| Formula | Space group | System | measured | Functional | Remark | Result |
|---|---|---|---|---|---|---|
| trigonal Th₂ZrO₆ | P3̄m1, no. 164 | - | - | r²SCAN | doubtful | electron effective mass 1.59 m_e |
| ScGeBiTe₄ | - | free-standing 2D crystal, +1.5% biaxial strain in its plane | - | GW (G0W0 from PBEsol) | doubtful: the step to a band edge, which was taken from another method's bands, may not hold here | theoretical direct band gap 1.296 eV |
| cubic HfWMn₄ | F4̄3m, no. 216 | - | - | LDA | doubtful: the average over energy may be far from the value at the Fermi level itself, and can even change the other way | electronic DOS in a window of about ±0.2 eV centered on the Fermi energy 1.615 states/eV per atom |
| tetragonal CsRbOsO₄ | I4̄, no. 82 | - | - | LDA | doubtful: it includes the strain energy of another functional's geometry | E_form -1.6 eV atom⁻¹ |
| orthorhombic CBr₂Se₄ | Pna2₁, no. 33 | at 0.5 GPa | - | r2SCAN+D3(BJ) | - | lowest ω_opt(Γ) (< 0 if imaginary) 18.97 cm^-1 |
| CrMnSb2O8 | Cmmm | +1.5% shear strain between [010] and [100] | - | r²SCAN | - | maximum site-projected spin moment 3.708 Bohr magnetons; E_strain 0.294 meV per atom; shearing stress (τ) 0.564 GPa |
| LaAg2O4 | I41/a | +1.5% biaxial strain in the (001) plane | - | SG4 | - | theoretical bandgap energy 0.0 eV |
| orthorhombic Co₂PtIr₂Al₃ | Pmm2, no. 25 | on the lattice of Co2PtNi2Al3 | - | PBEsol | - | electronic DOS in a window of about ±0.2 eV centered on the Fermi energy 0.733 states/eV per atom; DOS spin polarization near EF -3.68 %; maximum site-projected spin moment 0.180 Bohr magnetons |
| monoclinic HfSn₂PtS₈ | C2/m, no. 12 | - | - | LDA | - | hole effective mass (harmonic mean over directions) 0.948 m_e |
| orthorhombic Mg₂AgAuSe₄ | Cmmm, no. 65 | - | - | PBEsol | - | volume 23 A^3/atom |
| monoclinic YScTl₂Te₄ | P2/m, no. 10 | - | - | vdW-DF-cx | - | volume 33 A^3/atom |
| orthorhombic Ni₂CuAl | Pmmn, no. 59 | on the lattice of Ni2CuSn | - | PBEsol | - | electronic DOS in a window of about ±0.2 eV centered on the Fermi energy 0.479 states/eV per atom |
| NiAs-type BaO | - | -2.4% biaxial strain in the (11-20) plane, other dimensions held | unstrained BaO (NaCl type, Fm-3m): smallest direct gap 3.98 eV (single crystal, 2 K, direct gap at X point) | TASK | - | theoretical direct band gap 3.896 eV |
| Ca2Se3 | P-1 | on the lattice of Ba2Se3 | - | PBEsol | - | theoretical bandgap energy 0.8 eV |
| KTlI2 | R-3m | at 8 GPa | - | HSE06 | - | theoretical bandgap energy 3.1 eV |
| tetragonal Au₅Mn₂Sb | I4/mmm, no. 139 | - | - | HSE06 | - | magnetic moment 0.0 μ_B/atom |